Within DFT-HSE06, a (01-12)-oriented surface of K<sub>3</sub>YV<sub>2</sub>O<sub>8</sub> (space group P-3m1, No. 164) (terminated by O over KO, from the bulk band edges) is found to have an IP of 7.51 eV.
The (101) surface of chalcopyrite AgAlSe2 (space group I-42d) (ending in Ag over Se, from the bulk band edges) was studied in DFT-HSE06, where its IP equals 6.15 eV.
Within DFT-r2SCAN, the (001) surface of BaSi2O5 (space group C2/c) (ending in half a plane of Ba over O, from the bulk band edges) is found to have an IP of 5.22 eV.
Within DFT-HSE06, a (001)-oriented surface of BaMo<sub>3</sub>O<sub>10</sub> (space group P2<sub>1</sub>/c, No. 14) (terminated by O over O and Ba, from the bulk band edges) is found to have an IP of 7.79 eV.
Within DFT-r2SCAN, a (001)-oriented surface of MgCuP (space group Pnma, No. 62) (terminated by Mg over P, from the bulk band edges) is found to have an IP of 3.29 eV.
The (10-1) surface of SnC2O4 (space group C2/c) (ending in O over O and C, from the bulk band edges) was studied in DFT-HSE06, where its IP equals 7.61 eV.
Within r²SCAN+U, a (021)-oriented surface of Ni<sub>3</sub>Se<sub>4</sub>O<sub>10</sub>Cl<sub>2</sub> (space group C2/m, No. 12) (terminated by O (out of SeO) over Se (out of SeO) and NiO<sub>2</sub>Cl, from the bulk band edges) is found to have an IP of 6.71 eV.
Within DFT-HSE06, the (110) surface of Sr2SnO4 (space group P42/ncm) (ending in O over Sr, from the bulk band edges) is found to have an IP of 5.71 eV.
A (103)-oriented surface of Ag<sub>3</sub>InGa<sub>2</sub>Se<sub>6</sub> (space group I-4, No. 82) (terminated by 3 Se over In<sub>2</sub>Ga, from the bulk band edges) was studied in DFT-HSE06, where its IP equals 6.03 eV.
A (110)-oriented surface of SrSi<sub>2</sub>O<sub>5</sub> (space group Cmce, No. 64) (terminated by a half layer of Si<sub>2</sub>O<sub>4</sub> over SrSiO<sub>3</sub>, SrSiO<sub>3</sub> and Si<sub>2</sub>O<sub>4</sub>, from the bulk band edges) was studied in DFT-r2SCAN, where its IP equals 6.91 eV.
Within DFT-r2SCAN, the (10-2) surface of HfZr3O8 (space group P-1) (ending in 4 O over 2 O, from the bulk band edges) is found to have an IP of 6.22 eV.
Within DFT-HSE06, the (001) surface of AlSiO3(OH) (space group P21/c) (ending in O over SiH, from the bulk band edges) is found to have an IP of 7.93 eV.
Within DFT-HSE06, a (001)-oriented surface of MgGa<sub>2</sub>SnN<sub>4</sub> (space group I-42m, No. 121) (terminated by a half layer of Ga over 2 N, from the bulk band edges) is found to have an IP of 5.43 eV.
Within r²SCAN+rVV10, a (110)-oriented surface of AgMg<sub>2</sub>InTe<sub>4</sub> (space group I-42m, No. 121) (terminated by AgInTe<sub>2</sub> over Mg<sub>2</sub>Te<sub>2</sub>, from the bulk band edges) is found to have an IP of 5.71 eV.
A (100)-oriented surface of orthorhombic KH<sub>2</sub>PO<sub>4</sub> (terminated by O over HO, from the bulk band edges) was studied in DFT-HSE06, where its IP equals 8.62 eV.
A (001)-oriented surface of monoclinic ZnAs<sub>2</sub> (terminated by ZnAs over ZnAs and 2 As, from the bulk band edges) was studied in DFT-HSE06, where its IP equals 4.80 eV.
Within DFT-HSE06, a (001)-oriented surface of Cs<sub>2</sub>WO<sub>4</sub> (space group Pnma, No. 62) (terminated by O over CsWO, from the bulk band edges) is found to have an IP of 7.81 eV.
Within r²SCAN+rVV10, a (001)-oriented surface of ordered Mg<sub>0.2</sub>Hg<sub>0.4</sub>Cd<sub>0.4</sub>Se (space group I-4m2, No. 119) (terminated by a half layer of Hg over Se and Hg, from the bulk band edges) is found to have an IP of 5.51 eV.
The (10-12) surface of BiNiTeO6 (space group P-31c) (ending in 2 O over 2 O and NiTe, from the bulk band edges) was studied in DFT-HSE06, where its IP equals 7.48 eV.
Within DFT-HSE06, a (110)-oriented surface of ordered ZnSn<sub>0.5</sub>Ge<sub>0.5</sub>N<sub>2</sub> (space group I-4, No. 82) (terminated by N over ZnSn, from the bulk band edges) is found to have an IP of 6.18 eV.
Within DFT-r2SCAN, a (100)-oriented surface of Ba<sub>2</sub>TbNbO<sub>6</sub> (space group I4/m, No. 87) (terminated by O over O and Ba<sub>2</sub>TbNbO<sub>2</sub>, from the bulk band edges) (remark: 4f levels left out) is found to have an IP of 6.10 eV.
A (01-11)-oriented surface of Ba<sub>3</sub>CaRu<sub>2</sub>O<sub>9</sub> (space group P-3m1, No. 164) (terminated by CaRu<sub>2</sub>O<sub>6</sub> over O, from the bulk band edges) was studied in DFT-r2SCAN, where its IP equals 5.14 eV.
A (001)-oriented surface of LiBa<sub>2</sub>Cu<sub>3</sub>O<sub>6</sub> (space group Fmmm, No. 69) (terminated by a half layer of Ba over 2 O, from the bulk band edges) was studied in DFT-r2SCAN, where its IP equals 2.28 eV.
The (001) surface of KSrPO4 (space group Pnma) (ending in Sr over 2 O, from the bulk band edges) was studied in DFT-HSE06, where its IP equals 5.70 eV.